Simulation summary

We ran LAK on r2SCAN geometries on an In atom (bonded to 6 O at 2.11 to 2.25 Å) in In-Ga-Zn oxide (amorphous, 3:1:1 metal atomic ratio) (defect-free, melt-quenched sample 8) (remark: such values missed their lab check, which had only other elements; a learned potential made the glass) and found that its C_Q (e²qQ/h) of ¹¹⁵In is -118 MHz.

When a C atom (bonded to 3 H and Si; one of 2 alike) of intact adsorbed SiMe2(NMe2)2 on bare In0.5Ga0.5As(110) (coverage 0.69 per nm²) is calculated with HSE06 ΔSCF on r2SCAN+rVV10 geometries (remark: its lab check passed, but had no case like this; the alloy is an ordered stand-in), the E$_B$(C 1s) (adsorbate-free surface E$_{vac}$ = 0, calibrated to one experimental line) is 289.45 eV.

When an In atom (bonded to 6 O at 2.08 to 2.44 Å) in In-Ga-Zn oxide (amorphous, 1:4:1 metal atomic ratio) (defect-free, melt-quenched sample 7) is calculated with LAK on r2SCAN geometries (remark: such values missed their lab check, which had only other elements; a learned potential made the glass; the sign means little, as η is near 1), the C_Q (e²qQ/h) of ¹¹⁵In is -268 MHz.

We ran ωB97X-D3(BJ) on the product complex of the gas-phase reaction Hf(CH3O)(MeCp)2(CH3) + HOSiH2OSiH2OH → Hf(OSiH2OSiH2OH)(MeCp)2(CH3) + CH3OH (singlet; path: proton relay through the neighboring OH; second reactant: a molecular model of a pair of neighbouring silanols; surface modeled: silica) and found that its entropy minus the summed entropies of the isolated reactants, all at 1 bar and 298 K is -197.7 J/(mol K) and its Hirshfeld charge of the first reactant fragment is 0.19 e.